optB86b-vdW predicts that a nanosheet of Bi₃SbTe₆ (uniaxial strain of +2% parallel to the shortest primitive vector) has a calculated band gap of 0.72 eV.
HSE03 gives ThGeO4 (I41/a) (-1.5% biaxial strain in the (001) plane) a calculated band gap of 5.94 eV.
r2SCAN meta-GGA predicts that beta-Ge3N4 (P63/m) (+1.5% biaxial strain in the (0001) plane) has a calculated band gap of 2.32 eV.
DFT (PBEsol) gives HfGeSi₂O₈ (Pm) ((010) biaxial strain, ε = -1.5%) a calculated band gap of 2.09 eV.